Simulation summary

[r2SCAN+U] cobalt metagermanate (space group C2/c, no. 15): average net Bader charge per Co atom = 1.45 e, average net Bader charge per Ge atom = 2.45 e, average net Bader charge per O atom = -1.30 e
[r2SCAN] Sn2AlCa8 (space group Immm, no. 71): calculated energy band gap = 0.0 eV